Simulation summary

monoclinic HfO2 [P21/c], La on Hf's site next to Sn on Hf's site by HSE → binding energy (positive if they attract) (Fermi level at mid-gap) 0.21 eV, binding energy (positive if they attract) (Fermi level at the conduction band's bottom) -0.14 eV, binding energy (positive if they attract) (between neutral defects) 0.44 eV